Computed values

- NpUFr2O6 (space group Fm-3m): r2SCAN+U mass per unit volume 9.84 g/cc, ΔE vs. competing phases 140 meV/atom
- InCe3H (space group Pm-3m): PBE formation energy per atom -0.29 eV per atom